Calculated properties

PBEsol run on CdHg2Ti in No. 123, point defect Hg_Ti⁰, 32-atom supercell, elemental reference states finished: E_f = 0.8 eV